r²SCAN+rVV10 predicts that B2 TaRu (Pm-3m) has a density of states N(E) averaged over approximately E$_F$ ± 0.2 eV of 1.446 states/eV per atom and a Fermi velocity averaged over the Fermi surface of 3.365 10⁵ m/s.
DFT (r2SCAN) gives intermetallic RuCoNi$_2$Al$_4$ (R$\bar{3}$m) a density of states N(E) averaged over approximately E$_F$ ± 0.2 eV of 0.229 states/eV per atom, a spin polarization ratio near the Fermi energy of 27.06 % and a highest spin moment of any atom of 1.231 Bohr magnetons.
DFT-PBE gives Al$_2$BSb$_4$Y (P3m1) (remark: doubtful) a density of states N(E) averaged over approximately E$_F$ ± 0.2 eV of 0.063 states/eV per atom.
DFT-PBEsol predicts that CGe$_2$Si$_5$ (Pm) has a density of states N(E) averaged over approximately E$_F$ ± 0.2 eV of 0.124 states/eV per atom.
WC predicts that L10 AuCu (at 1.5 GPa) has a density of states N(E) averaged over approximately E$_F$ ± 0.2 eV of 0.306 states/eV per atom.
revPBE predicts that intermetallic Mo$_3$Ir (Pmm2) (on the lattice of Ru3Ir) has a density of states N(E) averaged over approximately E$_F$ ± 0.2 eV of 1.016 states/eV per atom.
DFT (r2SCAN) predicts that intermetallic FePdCo$_2$ (I4/mmm) (+2.4% biaxial strain in the (001) plane) has a density of states N(E) averaged over approximately E$_F$ ± 0.2 eV of 0.730 states/eV per atom, a Fermi velocity averaged over the Fermi surface of 3.949 10⁵ m/s, a spin polarization ratio near the Fermi energy of -66.32 %, a highest spin moment of any atom of 3.046 Bohr magnetons, a strain-induced change in total energy of 7.749 meV per atom and an average in-plane stress (tensile positive) of 3.899 GPa.
GFN1-xTB (tight binding) gives CGeSi$_2$ (P3m1) (+1.6% biaxial strain in the (11-20) plane) a density of states N(E) averaged over approximately E$_F$ ± 0.2 eV of 0.079 states/eV per atom, a strain-induced change in total energy of 6.375 meV per atom and an average in-plane stress (tensile positive) of 3.733 GPa.